Simulation summary

compound, system, method, remark, "reaction energy to the adsorbed products, relative to the separated reactants [eV]", "reaction energy including product desorption, relative to the separated reactants [eV]"
non-crystalline HfO2 with 6.7 surface OH groups per square nanometer, "reaction O-H* + Hf(NMe2)4 → O-Hf(NMe2)3* + HNMe2 (Hf(NMe2)4 = tetrakis(dimethylamido)hafnium) at a full inhibitor layer of 1,2-ethanedithiol (bound by ethanedithiol + OH* → C2H5S2* + H2O; 3.3 per nm²), 1.19 nm² periodic slab model", HSE06-D3(BJ)//r2SCAN+rVV10, "not checked against measurements; a surface atom is drawn up, over an unknown barrier; one patch of a glass that a learned potential made", -0.94, -0.17